hexagonal close-packed zinc was studied in DFT (PBEsol) (remark: without LO-TO splitting), where its highest-frequency Γ mode without LO–TO splitting equals 153 1/cm. In the lab, it shows a highest zone-centre phonon of 4.57 THz (hcp, 80 K, Γ3+ mode).